DFT results

When TlBS$_3$ in No. 14 is calculated with r2SCAN, the shortest distance between two atoms is 1.905 Å.